DFT results

Co2RhNiAgAl5 [Amm2] was studied in vdW-DF3-opt1 (remark: doubtful: it includes the strain energy of another functional's geometry), where its excess enthalpy over a mechanical mixture of Amm2 Co2RhNi2Al5 and Amm2 Co2RhAg2Al5 equals 14.56 meV/atom.